DFT results

tetragonal La2OS2 (space group No. 129); r2SCAN; directional harmonic mean hole mass ⟨1/mh*⟩⁻¹: 1.192 m₀
Sc5Pt4Li (space group P4/mmm), -2.4% biaxial strain in the (001) plane; r2SCAN; average volume per atom: 18.2 Å3/atom
NaLiV2S4 (space group P-3m1); r2SCAN; heat of formation: -1.29 eV/atom
monoclinic ScGaAl2N4 (space group No. 8); PBEsol; heat of formation: -1.25 eV/atom